Calculations on the band of the symmetric C-H stretch of CH3 bonded to N (2 modes per cell) at the reacting site after the step O-H* + O-Hf(NEtMe)3* → (O)2Hf(NEtMe)2* + HNEtMe (earlier: Hf(NEtMe)4 binds at O-H and loses NEtMe as HNEtMe) on amorphous SiO2 with 4.1 OH per nm² (1.5 nm² cell) with PBEsol (remark: one small patch, and a learned potential made the glass; the product may have lower forms) yield an average bond length for the stretching mode of 1.110 Å.